compound	space group	method	remark	result
KGeP	R3m	r2SCAN	-	volume per atom 25.2 Å3/atom
BaRuAsO6	P312	r2SCAN+rVV10	not the ground state	magnetic moment per atom 0.33 μ_B/atom